DFT results

[r2SCAN] Li2MnS3 (C2/m, monoclinic): me* = 1.40 mₑ
[r2SCAN] Ag2IrCl2F4 (P-1): enthalpy of formation = -1.24 eV per atom